First-principles data

Q: What does MACE-MPA-0 (machine-learned potential) give for CaIrSn (P-62m) (remark: without LO-TO splitting)?
A: The highest optical phonon frequency at Γ is 182 cm^-1.